DFT results

r2SCAN predicts that AgCu2InSe4 (I-42m) has a density of states within about 0.2 eV of the Fermi level of 0.676 states/eV per atom.